First-principles data

We ran r²SCANh on triclinic Ba8Pt8Te9O47 (P1) (spin-restricted) and found that its theoretical density is 6.74 g/cc.
We ran r²SCAN+rVV10 on a tetragonal CeRuAsN(103) slab (P4/nmm) and found that its surface energy is 1.50 J/m².
We ran r2SCAN meta-GGA on Bi16Ti15SnO56 (P-1) and found that its theoretical density is 7.45 g/cc, its decomposition energy ΔE_d (compound minus competing phases) is 37 meV/atom and its cohesive energy E_c is 5.40 eV atom⁻¹.
When rhombohedral ZnMnO3 (R-3) is calculated with r²SCAN+rVV10, the E_form is -1.95 eV atom⁻¹.